{"formula": "underdense amorphous InGaZnO₄ of density 5.24 g/cm³", "case": "In atom (bonded to 4 O and 1 H; to 5 O without the defect; 1.90 Å from the defect) at an O vacancy holding one H (charge +1; as H on metal; the missing O was bonded to 2 In and 1 Ga; nearest metals In at 2.0 Å, Ga at 2.0 Å, In at 2.1 Å, Ga at 3.0 Å and In at 3.5 Å)", "xc": "DFT-r2SCAN", "remark": "not checked against measurements; a learned potential made the glass; without the cell's charged background, about 0.2 eV higher per unit of positive charge; with the core hole its sign may differ", "initial-state In 1s core-level shift (CLS) from the mean In binding energy in the defect-free film [eV]": 0.38, "initial-state In 1s core-level binding energy shift relative to the same atom in the defect-free structure [eV]": 0.45}